[DFT-r2SCAN] InGaZnO4 (amorphous, quench rate = 270 K/ps), O atom (of a hydroxyl; neighbours Ga at 1.83 Å (which has 4 O); H at 0.969 Å; 0.97 Å from the defect) at interstitial H (charge -1; as a hydroxyl; nearest metals Ga at 2.3 Å, Ga at 2.8 Å, In at 3.3 Å, In at 3.3 Å and In at 3.6 Å) (remark: not checked against measurements; a learned potential made the glass; metals trap two of the electrons, and in HSE06 such forms are almost never as stable as charge +1; without the cell's charged background, about 0.2 eV higher per unit of positive charge; with the core hole its sign may differ): O 1s binding energy shift in the initial-state approximation, relative to the O mean in the pristine film = -0.09 eV, initial-state O 1s core-level shift (CLS) from the same atom's binding energy in the pristine structure = -0.06 eV